Computed values

When an O atom (bonded to 2 In, 1 Ga and 1 Zn; 2.49 Å from the defect) at interstitial H (charge +1; as a hydroxyl; nearest metals Ga at 2.5 Å, In at 2.6 Å, In at 2.8 Å, Zn at 2.8 Å and Ga at 2.8 Å) in amorphous InGaZnO4 (a-InGaZnO4) is calculated with HSE06 on r2SCAN geometries (remark: such values missed their lab check; a learned potential made the glass; the sign means little, as η is near 1), the C_Q (e²qQ/h) of ¹⁷O is 3.12 MHz.

When an O atom (bonded to 3 Ga; 3.30 Å from the defect) at an O vacancy (charge 0; the missing O was bonded to 3 Ga; nearest metals Ga at 1.4 Å, Ga at 1.6 Å, Ga at 2.3 Å, Zn at 3.2 Å and Ga at 3.3 Å) in amorphous Ga-Zn oxide (Ga:Zn = 2:1) is calculated with r2SCAN (remark: such values missed their lab check; a learned potential made the glass), the C_Q (e²qQ/h) of ¹⁷O is 4.41 MHz and the EFG tensor asymmetry is 0.55.

We ran LAK on r2SCAN geometries on an O atom (bonded to 2 In, 1 Ga and 1 Zn; 3.33 Å from the defect) at an O vacancy (charge +2; the missing O was bonded to 1 In, 1 Ga and 2 Zn; nearest metals Zn at 2.6 Å, Zn at 2.9 Å, Ga at 3.1 Å, In at 3.1 Å and In at 3.4 Å) in a-In–Ga–Zn–O with cation ratio In:Ga:Zn = 3:1:2 (remark: such values missed their lab check; a learned potential made the glass; includes a lasting rearrangement of the glass) and found that its C_Q (e²qQ/h) of ¹⁷O is -2.22 MHz.

When an O atom (bonded to 1 In, 1 Ga and 1 Zn at 1.83 to 2.13 Å) in a-In–Ga–Zn–O with cation ratio In:Ga:Zn = 1:3:2 (defect-free, quenched sample 7) is calculated with HSE06 on r2SCAN geometries (remark: such values missed their lab check; a learned potential made the glass), the C_Q (e²qQ/h) of ¹⁷O is 4.98 MHz.

When an O atom (bonded to 3 In and 1 Ga at 1.82 to 2.57 Å) in amorphous In-Ga oxide (In:Ga = 2:1) (defect-free, quenched sample 1) is calculated with LAK on r2SCAN geometries (remark: such values missed their lab check; a learned potential made the glass), the C_Q (e²qQ/h) of ¹⁷O is 4.15 MHz.

When an O atom (bonded to 1 Ga and 3 Zn at 1.88 to 2.04 Å) in a-Ga-Zn-O (cation ratio Ga:Zn = 1:5) (defect-free, quenched sample 1) is calculated with r2SCAN (remark: such values missed their lab check; a learned potential made the glass), the C_Q (e²qQ/h) of ¹⁷O is 3.00 MHz and the EFG tensor asymmetry is 0.23.

We ran LAK on r2SCAN geometries on an O atom (bonded to 2 In and 2 Zn; 3.45 Å from the defect) at interstitial H (charge +1; as a hydroxyl; nearest metals In at 2.6 Å, Zn at 2.7 Å, In at 2.7 Å, In at 2.7 Å and In at 2.8 Å) in a-In–Ga–Zn–O with cation ratio In:Ga:Zn = 2:1:2 (remark: such values missed their lab check; a learned potential made the glass) and found that its C_Q (e²qQ/h) of ¹⁷O is -1.52 MHz.

When an O atom (bonded to 4 In; 3.39 Å from the defect) at an O vacancy holding one H (charge +1; as H on metal; the missing O was bonded to 1 In and 2 Ga; nearest metals Ga at 1.8 Å, In at 2.3 Å, Ga at 2.7 Å, In at 3.6 Å and In at 3.6 Å) in a-In–Ga–Zn–O with cation ratio In:Ga:Zn = 4:1:1 is calculated with HSE06 on r2SCAN geometries (remark: such values missed their lab check; a learned potential made the glass), the C_Q (e²qQ/h) of ¹⁷O is -3.56 MHz.

When an O atom (bonded to 1 In and 3 Zn; 3.65 Å from the defect) at an O vacancy holding two H (charge +2; as one H on metal and a hydroxyl; the missing O was bonded to 2 In and 1 Zn; nearest metals Zn at 1.9 Å, In at 2.0 Å, In at 2.3 Å, In at 3.2 Å and In at 3.4 Å) in amorphous In-Zn oxide (In:Zn = 1:1) is calculated with r2SCAN (remark: such values missed their lab check; a learned potential made the glass), the C_Q (e²qQ/h) of ¹⁷O is 2.38 MHz and the EFG tensor asymmetry is 0.33.

When an O atom (bonded to 1 In, 1 Ga and 2 Zn at 1.85 to 2.33 Å) in a-In–Ga–Zn–O with cation ratio In:Ga:Zn = 4:2:3 (defect-free, quenched sample 3) is calculated with LAK on r2SCAN geometries (remark: such values missed their lab check; a learned potential made the glass), the C_Q (e²qQ/h) of ¹⁷O is 1.90 MHz.

When an O atom (bonded to 3 In and 1 Ga at 1.98 to 2.25 Å) in a-In-Ga-O (cation ratio In:Ga = 3:1) (defect-free, quenched sample 3) is calculated with LAK on r2SCAN geometries (remark: such values missed their lab check; a learned potential made the glass), the C_Q (e²qQ/h) of ¹⁷O is -2.32 MHz.

We ran LAK on r2SCAN geometries on an O atom (bonded to 2 Ga and 1 Zn; 3.90 Å from the defect) at interstitial H (charge +1; as a hydroxyl; nearest metals Zn at 2.2 Å, Zn at 2.4 Å, Zn at 2.4 Å, Ga at 2.6 Å and Zn at 2.8 Å) in a-In–Ga–Zn–O with cation ratio In:Ga:Zn = 1:3:6 (remark: such values missed their lab check; a learned potential made the glass; includes a lasting rearrangement of the glass) and found that its C_Q (e²qQ/h) of ¹⁷O is 4.64 MHz.